DFT results

Calculations on the recoil ejection of GeHCl2 from the surface of clean Ge(100)-p(2×2) buckled-dimer surface after addition of 6.3 HCl per nm² (single trajectory, recoil energy 3.146 eV, whole GeHCl2 group kicked along the outward surface normal, 1 Ge–Ge bond to the surface, group's Ge atom 1.80 Å below the topmost atom, 1.28 nm² cell, 0 K) with r2SCAN molecular dynamics yield a greatest force pulling the GeHCl2 back of 1.58 eV/Å, a rise of the GeHCl2 at the greatest force of 0.850 Å, an angle of its flight from the normal (as the GeHCl2 comes clear) of 49 degrees, a kinetic energy of its lateral motion (as the GeHCl2 comes clear) of 0.06 eV, a kinetic energy of its rotation and vibration (as the GeHCl2 comes clear) of 0.05 eV and a kinetic energy of the slab (as the GeHCl2 comes clear) of 0.27 eV.